Calculated properties

Experimentally, NaF (Fm-3m) has a static permittivity of 5.1 (NaCl structure, single crystal, 298 K). We ran r2SCAN+rVV10 on rock-salt sodium fluoride (Fm-3m) and found that its static dielectric constant is 4.

When ZnNi(CN)4 (P42/mcm) is calculated with r2SCAN, the static dielectric constant is 3.

When KB$_{2}$PO$_{6}$ (Pna2$_{1}$) is calculated with r2SCAN+rVV10, the static dielectric constant is 6.

When YBiO$_{2}$Cl$_{2}$ (P4/nmm) is calculated with r2SCAN+D4, the static dielectric constant is 36.

When NaMoO$_{3}$F (P2$_{1}$/m) is calculated with HSE06, the static dielectric constant is 12.

When RbTaOCl$_{4}$ (P2/c) is calculated with r2SCAN+rVV10, the static dielectric constant is 7.

When rubidium lead fluoride (R3c) is calculated with r2SCAN, the static dielectric constant is 12.

We ran r2SCAN on CaAl2O4 (P63) and found that its static dielectric constant is 9.